{"compound": "HgPd", "space_group": "P2_13, no. 198", "method": "rev-vdW-DF2", "electronic DOS in a window of about ±0.2 eV centered on the Fermi energy [states/eV per atom]": 0.432}